DFT results

r2SCAN on HSE06 geometries predicts that Ta on Hf's site next to Zr on Hf's site in HfO2 (space group Pca21) (charge 0, spin 1/2, about C1 symmetry, nucleus: O with 3 Hf at 2.12 to 2.24 Å and 1 Ta at 2.13 Å, 2.13 Å from the atom with the most spin) (remark: the electron may be partly the host's own) has a ¹⁷O quadrupole coupling constant of -1.87 MHz and a spin density integrated over the atom's Voronoi cell of 0.041 electrons.